Calculated properties

| compound | space group | case | theory | remark | result |
|---|---|---|---|---|---|
| SnC7 (tin carbide) | #215 | - | PET-OMAD-S (machine-learned potential) | - | atomic volume 8.0 Å³ per atom |
| CrTiCN | #47 | +2.4% equibiaxial strain in (001), other strain components zero | PBE | - | net magnetization 0.00 μB/atom |
| AuNiSe2 (gold nickel selenide) | #38 | external pressure of 1.5 GPa | PBEsol | - | first-shell Se bond distance (max.) 2.534 Å; ΔV/V -2.135 % |
| Ge3SiO8 | #12 | +2.25% axial strain in the [100] direction | PBEsol | - | length of lattice vector a 8.921 Å; unit cell dimension b 5.650 Å; lattice constant c 4.334 Å; D_calc 5.686 g/cm³; average nearest-neighbor distance ⟨d_NN⟩ 1.830 Å; shortest O–neighbor distance in the first coordination shell 1.785 Å |
| InCu3O2 (indium copper oxide) | #166 | external pressure of 2.5 GPa | PBEsol | - | density of states N(E) averaged over approximately E_F ± 0.2 eV 0.096 states/eV per atom |
| Sn2GeSi5 | #160 | (100)-plane biaxial strain: -1% | PET-OMat-S (machine-learned potential) | - | total energy per atom referenced to zero strain 2.197 meV atom⁻¹; mean biaxial stress (tension positive) -1.454 GPa |
| β-In2Se3 | - | - | PBE+D3(BJ) | - | lowest zone-center optical phonon frequency (negative if imaginary) -55.50 cm^-1 |
| CuGa2 | Amm2 | at 1.5 GPa | PBE | doubtful | density of states N(E) averaged over approximately E_F ± 0.2 eV 0.321 states/eV per atom |
| Ni6Al2BiSb | Pmm2 | - | MACE-MPA-0 (machine-learned potential) | - | formation energy per atom -0.12 eV/atom |
| BiSb3S6 | R3m | - | revPBE+D3 | - | formation energy per atom -0.37 eV/atom |
| VNbC | P2/m | - | SCAN | - | density of states N(E) averaged over approximately E_F ± 0.2 eV 0.370 states/eV per atom |
| intermetallic Fe4Co3Pt | #229 | - | LDA | doubtful: it includes the strain energy of another functional's geometry | formation energy per atom 0.10 eV/atom |
| Fe2Co3Pt | Cmmm | - | PBEsol | - | length of lattice vector a 4.104 Å; unit cell dimension b 12.17 Å; lattice constant c 2.806 Å; D_calc 11.46 g/cm³; average nearest-neighbor distance ⟨d_NN⟩ 2.412 Å; shortest Pt–neighbor distance in the first coordination shell 2.486 Å |
| FeCo3B2 (iron cobalt boride) | #42 | - | LDA | - | density of states N(E) averaged over approximately E_F ± 0.2 eV 1.116 states/eV per atom; degree of spin polarisation around E_F -49.45 %; maximum atom-resolved spin moment 2.010 μB |
| GeSi3O8 | #115 | external pressure of 9 GPa | PBE | - | average electron effective mass 0.60 m0 |
| delta-Al3Ni2 | - | +0.8% axial strain in the [0001] direction | PBE | - | atomic volume 14.0 Å³ per atom |
| SrMgSe2 (strontium magnesium selenide) | #166 | (0001)-plane biaxial strain: -1.5% | PBEsol | without LO-TO splitting | highest phonon wavenumber at q = 0 (without LO–TO splitting) 260 cm^-1 |
| SnSi7 (tin silicide) | #215 | (001)-plane biaxial strain: +0.5% | GFN1-xTB (tight binding) | - | atomic volume 23.1 Å³ per atom |
| CaLa2FeO6 | R-3 | on the lattice of SrLa2FeO6 | PBEsol | - | average nearest-neighbor distance ⟨d_NN⟩ 2.068 Å; mean bond length between the Ca site and its 6 nearest neighbours 2.325 Å |
| LiAuTe (lithium gold telluride) | #63 | - | PET-OMat-S (machine-learned potential) | doubtful | lowest zone-center optical phonon frequency (negative if imaginary) -97.81 cm^-1 |
| Ag2CO3 | #194 | cell parameters taken from Na2CO3 | r²SCAN | doubtful | hole effective mass (harmonic mean over directions) 1.426 m0 |
| intermetallic TaWCo3Cu | #160 | (0001)-plane biaxial strain: +1% | EAM (force field) | - | atomic volume 13.1 Å³ per atom |
| Ca2SbTaO6 | I4/m | at 4 GPa | PBE | - | length of lattice vector a 5.711 Å; lattice constant c 8.317 Å; D_calc 5.863 g/cm³; average nearest-neighbor distance ⟨d_NN⟩ 2.103 Å; shortest Ta–neighbor distance in the first coordination shell 1.972 Å; first-shell Ta bond distance (max.) 1.995 Å |
| orthorhombic GdScO3 | - | +1.5% axial strain in the [100] direction | PBE | - | net magnetization 1.40 μB/atom |
| In4ClBr3 | #65 | - | PET-MAD-S 1.6 (machine-learned potential) | without LO-TO splitting | highest phonon wavenumber at q = 0 (without LO–TO splitting) 112 cm^-1 |
| WMo2N3 | P63/mmc | -1.6% biaxial strain in the (0001) plane | WC | - | density of states N(E) averaged over approximately E_F ± 0.4 eV 0.458 states/eV per atom |
| Na4Cr4PAs3 | #25 | - | PBEsol | - | atomic volume 18.4 Å³ per atom |
| In2GaAs3 (indium gallium arsenide) | #119 | - | PBE | - | formation energy per atom -0.25 eV/atom |
| LaYAl2O6 (lanthanum yttrium aluminum oxide) | #164 | - | HSE06@PBE | - | theoretical band gap 5.02 eV |
| WMoSSe3 | Pmn21 | - | PET-MAD-S 1.6+D3(BJ) (machine-learned potential) | - | formation energy per atom -0.77 eV/atom |
| ZrSn2SiO8 | #35 | - | MACE-MPA-0 (machine-learned potential) | - | lowest zone-center optical phonon frequency (negative if imaginary) 110.0 cm^-1 |
| infinite-layer CaCuO2 | - | - | PBE | - | density of states N(E) averaged over approximately E_F ± 0.2 eV 0.173 states/eV per atom; Fermi-surface average of v_F 6.748 10⁵ m/s |